Computed values

the breaking of the silicon-silicon bond in SiH₂(SiH₃)-SiH₃ (a molecular model of silicon) by the HF₂⁻ ion in water (no further explicit solvent waters, etchant at 1 M, associative pathway) was studied in PBE0-D3(BJ)/SMD//B3LYP-D4 (remark: this method missed its lab check; with so few waters the barrier may be far off), where its Gibbs energy barrier at 25 °C (largest rise from the reactants or any minimum reached first) equals 83.4 kJ/mol and its log10 of the Eyring rate per bond in s⁻¹ (25 °C, 1 mol/L of etchant) equals -1.8.
Within LC-ωPBE-D3(BJ)/SMD//B3LYP-D4, NH₃-promoted aqueous hydrolysis of the Si–H bond in a SiH₂(SiH₃)-H cluster representing silicon (with 3 extra explicit water molecules and 1 M etchant, via an associative route) (remark: this method missed its lab check) is found to have a Gibbs energy barrier at 25 °C (largest rise from the reactants or any minimum reached first) of 89.8 kJ/mol and a log10 of the Eyring rate per bond in s⁻¹ (25 °C, 1 mol/L of etchant) of -2.9.